| Formula | Case | Theory | Remark | Ionic polarisation (point-charge model, formal valences) [μC cm⁻²] |
|---|---|---|---|---|
| perovskite SrTiO3/CaTiO3 (110) superlattice | 3 and 1 cation planes in turn, stress-free, space group Pnc2, pseudocubic axes a ≤ b | GGA-PBEsol | not checked against measurements; the cell is polar, so this may be a frozen ferroelectric's response; omits the quantum motion that keeps real SrTiO3 non-polar | 18.5 |
| anatase TiO2 with 2 Nd for Ti and 1 O vacancy in 16 formula units | lowest arrangement found, stress-free, space group Pm, the ideal anatase cell's axes a ≤ b | LDA | not checked against measurements; the anatase cell is partly reconstructed; an anion lies between two sites, so this means little; functionals give different space groups; the cell is polar, so this may be a frozen ferroelectric's response; includes local shifts around the defects | 16.3 |